Computed values

| crystal | symmetry | system | method | remark | result |
|---|---|---|---|---|---|
| Rh6CuAl5 | No. 65 | - | SOGGA | doubtful: it includes the strain energy of another functional's geometry | enthalpy of formation -0.9 eV atom⁻¹ |
| ZrS2 (zirconium disulfide) | - | P_S in a sheet, 1 in 24 | DFT-r2SCAN | - | theoretical widest band gap in the vicinity of the Fermi level 1.373 eV; theoretical energy gap between occupied and unoccupied states 0.000 eV |
| Mg4VO5 | I4/m | (001) surface, 8.5 Å film | r²SCAN+D3(BJ)-ATM | not the ground state | surface energy per unit area 1.3 J/m2 |
| YAg9Bi2 | No. 2 | V_Bi×, 36-atom cell, from the pure elements | DFT-r2SCAN | - | E_f 0.9 eV |